Task: estimate the r2SCAN result for Ti$_{3}$In (space group Pm$\bar{3}$n).
Answer: Young modulus 141 GPa